DFT results

DD-r2SCANH gives Heusler AlFe$_2$V a theoretical E$_g$ of 0.38 eV. DFT-r2SCAN gives a (01$\bar{1}$2)-oriented GeSbTe surface (space group P3m1) (remark: perhaps lowered by a distortion) a surface formation energy of 0.28 J/m2.